Within r²SCAN, interstitial O in the Σ5 (310)[001] symmetric tilt GB of CaF2-structured CoSi$_2$ (ground-state solute position, one solute per 0.89 nm² of boundary) is found to have a minimum O-Si distance from the solute of 1.71 Å, an atoms-in-molecules (AIM) charge of the O solute atom of -1.79 e and a Voronoi volume of the O solute of 12.6 Å^3.

Within r²SCAN, interstitial O at the coherent interface of C54 TiSi2(001) with O-terminated α-quartz SiO2(0001) (most stable site, one solute atom per 0.59 nm², matched at 1:1 surface cells, rotated by 0.1°, SiO2 strained by -2.9% and -3.4%, with a the shortest axis and c the longest) (remark: an idealized interface, with no sites tried inside the SiO2) is found to have a minimum O-Si distance from the solute of 1.65 Å, a minimum O-Ti distance from the solute of 2.00 Å, an atoms-in-molecules (AIM) charge of the O solute atom of -1.65 e and a Voronoi volume of the O solute of 11.9 Å^3.

interstitial O at the coincidence interface of tetragonal MoSi2(110) with TiN(001) (most stable site, one solute atom per 1.06 nm², matched at 6:12 surface cells, rotated by 1.7°, TiN strained by 2.7% and -3.8%) was studied in r²SCAN (remark: an idealized interface, with no sites tried inside the TiN), where its minimum O-Si distance from the solute equals 1.74 Å, its minimum O-Ti distance from the solute equals 2.12 Å, its minimum O-Mo distance from the solute equals 2.37 Å, its atoms-in-molecules (AIM) charge of the O solute atom equals -1.64 e and its Voronoi volume of the O solute equals 10.3 Å^3.

interstitial O segregated to the (103)[010] STGB of C11b-structured MoSi$_2$ (ground-state solute position, one solute per 0.99 nm² of boundary) was studied in r²SCAN, where its minimum O-Si distance from the solute equals 1.67 Å, its minimum O-Mo distance from the solute equals 2.06 Å, its atoms-in-molecules (AIM) charge of the O solute atom equals -1.75 e and its Voronoi volume of the O solute equals 9.2 Å^3.